Compound & System & Theory & Remark & Gibbs energy of the seventh intermediate relative to the separated reactants (adduct, 25 °C) [kJ/mol] & Gibbs energy of the seventh transition state relative to the separated reactants (Si-N breaks, 25 °C) [kJ/mol] & Gibbs energy of the product complex relative to the separated reactants (25 °C) [kJ/mol] \\
\hline
the aqueous cleavage of the Si-N bond of SiF2-NH in the ring SiF2NH(SiH2NH)2 (a cluster model of silicon nitride) by water (helped by H3PO4) & 3 further explicit waters, etchant at 1 mol/L, associative path & r2SCAN-D4/SMD//B3LYP-D4 & this method missed its lab check & 17.7 & 22.6 & -36.0 \\